Task: estimate the transition-state theory on optB88-vdW//r2SCAN+rVV10 (no better than guessing on published processes) result for the initial uptake of bis(ethylcyclopentadienyl)ruthenium after the inhibitor hexafluoroacetylacetone (enol) (100 Pa; a layer with a one-molecule gap in each cell wherever it stays) on bare Ru(0001) versus methylated amorphous SiO2 (a model of SiOCH), with 2.8 Si-CH3 and 1.4 OH per nm² (precursor at 10 Pa) (remark: r2SCAN+rVV10 missed its lab check on sticking probabilities; first steps on ideal surfaces, not a film's selectivity; one patch of a glass that a learned potential made; the limits are for a further step that takes 1 s or no time; the slab may have a lower form; this approach missed its lab check on selectivity; uptake on Ru(0001) may be too high; uptake on SiOCH may be too high).
Answer: lower limit of the common logarithm of the Ru(0001)-to-SiOCH uptake-rate ratio at 150 °C 14.4 and maximum log10 ratio of uptake rates, Ru(0001) over SiOCH, at 150 °C (upper bound) 18.1

Task: estimate the HSE06 on r2SCAN geometries result for an O atom (bonded to 4 In at 2.10 to 2.30 Å) in amorphous In-Ga-Zn-O (In:Ga:Zn = 3:1:2) (quenched, defect-free, sample ID 2) (remark: such values missed their lab check; a learned potential made the glass).
Answer: oxygen-17 quadrupolar coupling C_Q 1.51 MHz

Task: estimate the r2SCAN+rVV10 result for wurtzite GaN alloyed with Li and Zr at 4.17% and 8.33% of the cation sites, respectively (zero pressure, single Ga₄₂Zr₄Li₂N₄₈ SQS realization, uniform (no nucleation or domain walls) switching through the layered hexagonal structure).
Answer: mean displacement of the anion sublattice relative to the cation sublattice 1.260 Å and effective charge per anion over the polarisation reversal path -2.97 e

Q: What does HSE06 ΔSCF on r2SCAN+rVV10 geometries give for an O atom (in Cl3H2HfO3Zr; bonded to H, Zr and Hf) of the adsorbed product of the step Zr-O-H* + HfCl4 → Zr-O-HfCl3* + HCl (earlier: ZrCl4 binds at O-H and loses Cl as HCl, then H2O replaces the grafted group's Cl with OH, releasing HCl (three times)) on α-cristobalite SiO2(101) with 4.9 single silanols per nm² (coverage 0.61 per nm²) (remark: not checked against measurements; the product may have lower forms)?
A: The O 1s core-level shift with respect to O bound to 2 H atoms in gaseous H₂O is -1.40 eV.

Q: What does r2SCAN+rVV10 give for the reaction Si-O + H2O → Si-OH + H-O of one molecule with one Si-O bond in methyl-terminated OSG (SiCOH) with Me/Si = 1.0 (Si₂₂C₂₂O₃₃H₆₆ cell) (for one representative 1.62 Å Si–O bond, attacked Si coordinated by 3 O and 1 C, leaving O by 2 Si, Si–O–Si angle 168°) (remark: not checked against measurements; the glass is a bond-switching model)?
A: The initial-state energy (molecule next to the bond) referenced to the free gas and the bare glass is -0.30 eV.

Q: What does harmonic transition-state theory on r2SCAN+rVV10//rev-vdW-DF2 give for the reaction NHNH* → 2 NH* on Mo(110) (remark: the same calculation in rev-vdW-DF2 missed its lab check on barriers)?
A: The log10 of the forward rate constant in s⁻¹ at 200 °C is 11.3, the log10 of the forward rate constant in s⁻¹ at 300 °C is 11.7, the log10 of the forward rate constant in s⁻¹ at 400 °C is 12.0, the 300 °C reverse rate constant per site at unit coverages, log10(k/s⁻¹) is -12.0 and the log10 of the probability of reaction per surface impingement from the gas at 300 °C is 0.0.

Q: What does r2SCAN+rVV10 + transition-state theory with a kT/h prefactor give for ordinary Al–O bond in the vicinity of the interface of amorphous Al₂O₃ on amorphous InGaZn₄O₇ (1.3 Å into the amorphous Al2O3 from interface 2, total charge 0, reaction: among the atoms of Al-O + HF, a step that breaks Ga-O, In-O, Zn-F, Zn-O, O-Al, O-H, Al-O and Al-O and forms In-O, Zn-O, O-Al, O-H, O-Al, Al-O, Al-F and Al-F) (remark: one path at one site in one model; a more direct path may be much lower; more than one step, with one saddle converged; not checked against measurements)?
A: The log10 of the ZPE-corrected forward rate constant in s⁻¹ at 125 °C is -9.5, the log10 of the ZPE-corrected forward rate constant in s⁻¹ at 400 °C is -0.1, the log10(k_reverse [s⁻¹]) at 125 °C, incl. ZPE is -4.3 and the log10(k_reverse [s⁻¹]) at 400 °C, incl. ZPE is 3.0.

Task: estimate the DFT (r2SCAN) result for a Ga atom (neighbours O at 1.87, 1.88, 1.89, 1.94 and 2.11 Å; nearest metal Ga at 2.92 Å; 3.05 Å from the defect) at interstitial H (charge 0; as H on metal; nearest metals Ga at 1.7 Å, Ga at 2.7 Å, In at 2.9 Å, Ga at 3.0 Å and Ga at 3.1 Å) in amorphous In-Ga-Zn-O (In:Ga:Zn = 1:2:1) (remark: a learned potential made the glass; this method's Ga and In couplings were 30 to 70% too small in two measured radicals; the isotropic part lacks core polarization; this form is never the stable one in HSE06).
Answer: isotropic average Tr(A)/3 of the ⁶⁹Ga hyperfine tensor -8.4 MHz, principal value of A(⁶⁹Ga) with the smallest magnitude -7.1 MHz, principal ⁶⁹Ga hyperfine coupling constant of intermediate magnitude -8.9 MHz and largest-magnitude principal value of the ⁶⁹Ga hyperfine tensor -9.3 MHz

Task: estimate the DD-PBE0 on HSE06 geometries result for a vacancy of Ga next to interstitial H in wurtzite GaN (P63mc) (charge +1, spin 3/2, about Cs symmetry, nucleus: Ga with 4 N at 1.93 to 1.95 Å, 1.94 Å from the atom with the most spin, mean of 2 alike) (remark: a state with opposed spins is lower; the ground state is unsure; the isotropic part lacks core polarization).
Answer: A_iso(⁶⁹Ga) -32.6 MHz and b(⁶⁹Ga) (axial hf term, A∥ = a + 2b) -0.40 MHz

Task: estimate the r2SCAN+rVV10//rev-vdW-DF2 result for atomic iodine adsorbed as a layer on Si-terminated CoSi₂(111) (surface cell area 1.12 nm²) (remark: not checked against measurements).
Answer: mean energy of formation per adsorbate from I2(g) at 0.9 per nm² -1.60 eV, mean energy of formation per adsorbate from I2(g) at 1.8 per nm² -1.60 eV, mean energy of formation per adsorbate from I2(g) at 2.7 per nm² -1.60 eV, mean energy of formation per adsorbate from I2(g) at 3.6 per nm² -1.60 eV, mean energy of formation per adsorbate from I2(g) at 4.5 per nm² -1.58 eV and mean energy of formation per adsorbate from I2(g) at 5.4 per nm² -1.52 eV

Task: estimate the r2SCAN-D4//ωB97X-D3(BJ) result for the gas-phase addition of H₂ to MoO₂Cl₂ to form MoH(O)(OH)Cl₂ (remark: not checked against measurements).
Answer: molar reaction enthalpy Δ_rH at T = 298 K 69.3 kJ mol⁻¹

Task: estimate the RPBE//rev-vdW-DF2 result for the reaction 9/2 Mo(s) + CH3CH2I(g) → 2 Mo2C(s) + 1/2 MoI2(s) + 5/2 H2(g) (remark: not checked against measurements).
Answer: ZPE-uncorrected reaction energy (electronic energies only) -0.24 eV, reaction free energy at 200 °C with each gas at 1 bar -1.35 eV, reaction free energy at 300 °C with each gas at 1 bar -1.47 eV and reaction free energy at 400 °C with each gas at 1 bar -1.61 eV

Task: estimate the RPBE result for Hf(0001) with a single Hf adatom (remark: the same calculation in r2SCAN+rVV10 missed its lab check on barriers; the slab's magnetism may be an artefact).
Answer: hopping diffusion barrier E_hop along the lowest-barrier direction 0.068 eV

Task: estimate the LAK + Landauer transport result for the Ir/TiN/Ir trilayer of fcc Ir(111) and N-terminated rock-salt TiN(111), 7 atomic planes thick (bottom/middle/top, surface cell ratio 16:13:16, ε_max = 0.5%, in-plane rotation of close-packed rows between adjacent crystals 14° (lower interface), 14° (upper interface), twin-related leads) (remark: the same calculation in r2SCAN missed its lab check on sharp joins of pure metals; an idealized interface; a lower structure may exist).
Answer: resistance-area product 2.32 fΩ m², average probability of electron reflection 81.1 % and conductance per area from the Landauer formula 0.3496 ×10¹⁵ S/m²

Q: What does scalar-relativistic r2SCAN give for an isolated neutral Ne–Tc atom pair (energetically most favorable electronic state identified)?
A: The ε_HOMO(R = 1.1 Å) is -4.08 eV, the ε_HOMO(R = 1.2 Å) is -4.05 eV, the ε_HOMO(R = 1.3 Å) is -3.98 eV, the ε_HOMO(R = 1.4 Å) is -3.90 eV, the ε_HOMO(R = 1.5 Å) is -3.69 eV and the ε_HOMO(R = 1.6 Å) is -3.49 eV.

Q: What does hybrid DFT (HSE06) give for the C–vacancy complex (C(N)–v(N)) in zincblende BN (most stable configuration of each charge state) (remark: not checked against measurements)?
A: The defect level E(+1/0) − E_v, hydrostatic strain with ΔV/V₀ = -1.5% is 1.230 eV, the defect level E(+1/0) − E_v, hydrostatic strain with ΔV/V₀ = +1.5% is 1.445 eV, the (+1/0) transition level above the valence band maximum under -2% biaxial (001) in-plane strain, for the lowest-energy orientation is 1.057 eV, the (+1/0) transition level above the valence band maximum under +2% biaxial (001) in-plane strain, for the lowest-energy orientation is 1.401 eV, the (+1/0) charge transition level above the VBM at -1% strain under uniaxial stress along [110], most favorable defect orientation is 1.253 eV and the (+1/0) charge transition level above the VBM at +1% strain under uniaxial stress along [110], most favorable defect orientation is 1.341 eV.

Q: What does HSE06 on r2SCAN geometries give for an O atom (bonded to 3 In and 1 Ga; to 2 In and 1 Ga without the defect; 2.97 Å from the defect) at interstitial H (charge -1; as H on metal; nearest metals Ga at 1.6 Å, In at 2.1 Å, In at 2.7 Å, Zn at 3.3 Å and In at 3.4 Å) in amorphous InGaZnO4 (remark: such values missed their lab check; a learned potential made the glass; usually not the lowest form at this charge)?
A: The oxygen-17 quadrupolar coupling C_Q is 3.60 MHz.

Task: estimate the scalar-relativistic ωB97M-V result for an isolated neutral Mo–Pd atom pair (lowest-energy state found, with respect to the isolated atoms) (remark: not checked against measurements).
Answer: two-body interaction energy at 2.2 Å separation -0.508 eV

Task: estimate the DFT (r2SCAN) result for the bcc Mo(001) / Ni-terminated CsCl-type NiAl(001) junction (written bottom/top, 4:5 surface unit cells matched, mismatch strain up to 0.8%, each crystal twisted by 27° from the previous one (close-packed rows)) (remark: an idealized interface).
Answer: interface plane spacing, Mo (lower) / NiAl (upper) 1.54 Å, shortest Mo–Al bond across the interface of lower Mo and upper NiAl 2.92 Å and shortest Mo–Ni bond across the interface of lower Mo and upper NiAl 2.29 Å

Task: estimate the optB88-vdW//rev-vdW-DF2 result for the reaction CCCC* → 2 C2* on Si-terminated tetragonal WSi2(112) (remark: the same calculation in rev-vdW-DF2 missed its lab check; the saddle has no imaginary mode on a rigid slab; the surface itself rearranges).
Answer: barrier height from the adsorbed reactant to the transition state 1.81 eV

Q: What does r2SCAN+rVV10 give for a free-standing (110) slab of polar orthorhombic (Pca21) Hf₀.₅Zr₀.₅O₂ with 8 cation layers (polar axis along c, alternating Hf and Zr planes, 1 HF adsorbed per 37 Å² surface cell on each side) (remark: not checked against measurements)?
A: The interlayer spacing between cation layers 1 and 2 (numbered from the surface, averaged over both faces) is 1.457 Å, the interlayer spacing between cation layers 2 and 3 (numbered from the surface, averaged over both faces) is 2.127 Å, the interlayer spacing between cation layers 3 and 4 (numbered from the surface, averaged over both faces) is 1.547 Å and the interlayer spacing between cation layers 4 and 5 (numbered from the surface, averaged over both faces) is 2.079 Å.

Task: estimate the LC-ωPBE-D3(BJ)/SMD//B3LYP-D4 result for the aqueous cleavage of the Si-H bond of SiH(SiH3)2-H (a cluster model of silicon) by HF with H3O⁺ (3 more waters included explicitly, 1 mol dm⁻³ etchant with its components already associated, proceeds directly with no adduct) (remark: this method missed its lab check).
Answer: Gibbs free energy barrier at 25 °C (largest rise from the reactants or any preceding minimum) 104.8 kJ mol⁻¹ and log10 of the per-bond transition state theory rate in s⁻¹ at 25 °C with 1 M preformed etchant complex -5.6

Q: What does r2SCAN-D4//ωB97X-D3(BJ) give for the gas-phase dissociative ionization e⁻ + Zr(NEtMe)4 → Zr(NEtMe)3⁺ (rearranged) + NEtMe + 2 e⁻ (remark: not checked against measurements)?
A: The E_th (thermochemical, 0 K) is 8.27 eV.

Task: estimate the HISS result for V_O near the interface of SiO₂ and Si₃N₄, with SiO₂ on top (distance to interface 2 = 5.2 Å, in a-SiO₂, Si coordination number 2) (remark: one site in one model; a metastable level in HSE06; the same calculation in HSE06 missed its lab check).
Answer: Fermi level above the amorphous Si₃N₄ VBM at which charge states +1 and 0 have equal formation energy 0.24 eV